First-principles data

low-cristobalite SiO₂(101) carrying 4.9 single silanol (≡Si–OH) sites per nm², etch step (*O)2(*S)SiF + H2O(g) → (*O)2SiF(OH) + *SH (H2O breaking the Si-S back bond; S in place of one of the site's O neighbours), 1.63 nm² cell
functional: r2SCAN+rVV10
pre-reaction highest occupied energy level of the slab with respect to vacuum: -7.26 eV
E_LUMO − E_vac of the slab before reaction: -1.59 eV
change in outward dipole moment per cell from the initial surface to the transition state: 0.04 e Å

slab of Si(110) whose top-layer atoms are each capped with one H, etch step (*Si)SiCl3 → *SiCl + SiCl2(g) (SiCl2 leaving; once the site has reacted with 2 HCl), 1.25 nm² cell
functional: r2SCAN+rVV10
remark: its k-points omit Γ, so the gap may be too wide; may include the relief of strain in an etched pit
vacuum-referenced energy of the slab's highest occupied state after reaction and desorption of any volatile product: -5.41 eV
position of the slab's lowest empty electronic level after the step and loss of any gaseous product (vacuum level set to zero): -3.29 eV